First-principles data

Calculations on an O atom (bonded to 4 Zn; 3.34 Å from the defect) at an O vacancy (charge 0; the missing O was bonded to 2 In and 2 Zn; nearest metals Zn at 1.6 Å, Zn at 1.8 Å, In at 1.9 Å, In at 2.8 Å and Zn at 2.9 Å) in amorphous In-Zn-O with In:Zn = 1:3 with HSE06 on r2SCAN geometries (remark: such values missed their lab check; a learned potential made the glass; the sign means little, as η is near 1) yield a ¹⁷O C_Q of 2.57 MHz.
With r2SCAN, we obtain for an O atom (bonded to 3 Ga; 3.50 Å from the defect) at interstitial H (charge +1; as a hydroxyl; nearest metals Ga at 2.4 Å, Ga at 2.4 Å, Ga at 2.7 Å, Ga at 2.7 Å and Ga at 2.7 Å) in amorphous Ga2O3 (remark: such values missed their lab check; a learned potential made the glass) a ¹⁷O C_Q of 5.93 MHz and an EFG asymmetry parameter η of 0.65.
With HSE06 on r2SCAN geometries, we obtain for an O atom (neighbours Zn at 2.01 Å (which has 4 O), In at 2.08 Å (5 O), In at 2.09 Å (5 O); 2.56 Å from the defect) at an O vacancy holding one H (charge +1; as H on metal; the missing O was bonded to 1 In and 2 Ga; nearest metals Ga at 1.8 Å, In at 2.0 Å, Ga at 2.7 Å, Zn at 3.2 Å and In at 3.3 Å) in amorphous In-Ga-Zn oxide (In:Ga:Zn = 2:1:1) (remark: such values missed their lab check; a learned potential made the glass) a ¹⁷O C_Q of 3.84 MHz and an EFG asymmetry parameter η of 0.69.
With HSE06 on r2SCAN geometries, we obtain for an O atom (bonded to 1 In, 2 Ga and 1 Zn; 3.64 Å from the defect) at an O vacancy holding one H (charge +1; as H on metal; the missing O was bonded to 3 In; nearest metals In at 1.9 Å, In at 2.2 Å, In at 2.3 Å, Ga at 2.9 Å and Ga at 3.5 Å) in amorphous InGaZnO4 (cooled at 3 K/ps) (remark: such values missed their lab check; a learned potential made the glass) a ¹⁷O C_Q of -1.94 MHz.
With LAK on r2SCAN geometries, we obtain for an O atom (bonded to 1 In, 1 Ga and 1 Zn; 3.88 Å from the defect) at an O vacancy (charge +2; the missing O was bonded to 2 In and 2 Zn; nearest metals Zn at 2.2 Å, Zn at 2.7 Å, In at 2.9 Å, Ga at 3.1 Å and Ga at 3.1 Å) in a-In–Ga–Zn–O with cation ratio In:Ga:Zn = 3:1:1 (remark: such values missed their lab check; a learned potential made the glass; the sign means little, as η is near 1) a ¹⁷O C_Q of -3.25 MHz.
Calculations on an O atom (bonded to 4 In; 3.37 Å from the defect) at an O vacancy holding one H (charge +1; as H on metal; the missing O was bonded to 3 In; nearest metals In at 2.2 Å, In at 2.2 Å, In at 2.3 Å, In at 3.8 Å and In at 3.8 Å) in amorphous In2O3 with HSE06 on r2SCAN geometries (remark: such values missed their lab check; a learned potential made the glass) yield a ¹⁷O C_Q of 2.21 MHz.
With HSE06 on r2SCAN geometries, we obtain for an O atom (bonded to 3 In and 1 Ga at 1.92 to 2.45 Å) in a-In–Ga–Zn–O with cation ratio In:Ga:Zn = 2:1:2 (quenched sample no. 1, free of defects) (remark: such values missed their lab check; a learned potential made the glass) a ¹⁷O C_Q of 3.24 MHz.
With r2SCAN with semicore states, we obtain for an O atom (bonded to 1 Ga and 3 Zn at 1.82 to 2.02 Å) in a-In–Ga–Zn–O with cation ratio In:Ga:Zn = 1:3:2 (quenched sample no. 2, free of defects) (remark: such values missed their lab check; a learned potential made the glass) a ¹⁷O C_Q of -2.86 MHz.
With HSE06 on r2SCAN geometries, we obtain for an O atom (bonded to 3 In and 1 Zn; 3.26 Å from the defect) at interstitial H (charge -1; as a hydroxyl; nearest metals In at 2.6 Å, Ga at 2.7 Å, In at 2.7 Å, In at 3.1 Å and Zn at 3.2 Å) in a-In–Ga–Zn–O with cation ratio In:Ga:Zn = 10:1:1 (remark: such values missed their lab check; a learned potential made the glass; metals trap two of the electrons, and in HSE06 such forms are almost never as stable as charge +1; includes a lasting rearrangement of the glass) a ¹⁷O C_Q of 2.03 MHz.
With HSE06 on r2SCAN geometries, we obtain for an O atom (bonded to 4 Zn; 3.33 Å from the defect) at an O vacancy holding one H (charge -1; as H on metal; the missing O was bonded to 1 Ga and 2 Zn; nearest metals Zn at 1.6 Å, Zn at 1.9 Å, Ga at 2.0 Å, Zn at 2.9 Å and Ga at 3.3 Å) in a-In–Ga–Zn–O with cation ratio In:Ga:Zn = 1:1:2 (remark: such values missed their lab check; a learned potential made the glass; it may ionize in a larger cell; metals trap two of the electrons, and in HSE06 such forms are almost never as stable as charge +1) a ¹⁷O C_Q of 1.16 MHz.
With LAK on r2SCAN geometries, we obtain for an O atom (bonded to 3 Ga; 3.03 Å from the defect) at an O vacancy (charge +2; the missing O was bonded to 4 Ga; nearest metals Ga at 1.9 Å, Ga at 2.1 Å, Ga at 2.2 Å, Ga at 2.4 Å and Ga at 3.6 Å) in amorphous Ga-Zn-O with Ga:Zn = 5:1 (remark: such values missed their lab check; a learned potential made the glass) a ¹⁷O C_Q of 5.25 MHz.
Calculations on an O atom (of a hydroxyl; neighbours Zn at 1.94 Å (which has 4 O), Zn at 2.03 Å (3 O), Zn at 2.10 Å (4 O); H at 0.984 Å; 0.98 Å from the defect) at interstitial H (charge -1; as a hydroxyl; nearest metals Zn at 2.6 Å, Zn at 2.6 Å, Zn at 2.6 Å, Zn at 2.7 Å and Zn at 2.7 Å) in amorphous Ga-Zn-O with Ga:Zn = 2:1 with HSE06 on r2SCAN geometries (remark: such values missed their lab check; a learned potential made the glass; metals trap two of the electrons, and in HSE06 such forms are almost never as stable as charge +1; includes a lasting rearrangement of the glass) yield a ¹⁷O C_Q of -6.00 MHz and an EFG asymmetry parameter η of 0.28.
With r2SCAN, we obtain for an O atom (bonded to 2 In and 1 Zn at 1.91 to 2.12 Å) in a-In–Ga–Zn–O with cation ratio In:Ga:Zn = 4:2:3 (quenched sample no. 5, free of defects) (remark: such values missed their lab check; a learned potential made the glass) a ¹⁷O C_Q of 5.03 MHz and an EFG asymmetry parameter η of 0.54.
With LAK on r2SCAN geometries, we obtain for an O atom (bonded to 4 In at 2.09 to 2.42 Å) in a-In–Ga–Zn–O with cation ratio In:Ga:Zn = 3:2:1 (quenched sample no. 1, free of defects) (remark: such values missed their lab check; a learned potential made the glass) a ¹⁷O C_Q of 2.96 MHz.
With r2SCAN, we obtain for an O atom (bonded to 1 Ga and 3 Zn; 2.39 Å from the defect) at an O vacancy (charge +2; the missing O was bonded to 2 Ga and 1 Zn; nearest metals Ga at 1.9 Å, Ga at 2.0 Å, Zn at 2.2 Å, Zn at 3.1 Å and Ga at 3.2 Å) in amorphous Ga-Zn-O with Ga:Zn = 1:1 (remark: such values missed their lab check; a learned potential made the glass) a ¹⁷O C_Q of -3.35 MHz and an EFG asymmetry parameter η of 0.69.
Calculations on an O atom (bonded to 3 In and 1 Zn; 3.77 Å from the defect) at interstitial H (charge -1; as a hydroxyl; nearest metals Zn at 2.3 Å, In at 2.5 Å, In at 2.6 Å, In at 2.8 Å and In at 2.8 Å) in amorphous In-Zn-O with In:Zn = 1:1 with r2SCAN (remark: such values missed their lab check; a learned potential made the glass; metals trap two of the electrons, and in HSE06 such forms are almost never as stable as charge +1; includes a lasting rearrangement of the glass; the sign means little, as η is near 1) yield a ¹⁷O C_Q of 1.36 MHz and an EFG asymmetry parameter η of 0.91.